DFT results

RhCoAl2 (P4/mmm, no. 123) | MACE-MPA-0 (machine-learned potential) | elastic constant C44: 127.4 GPa | Poisson's ratio (Hill average): 0.270 | longitudinal speed of sound in a polycrystal: 6.938 km/s | transverse speed of sound in a polycrystal: 3.895 km/s | elastic Debye temperature: 553.5 K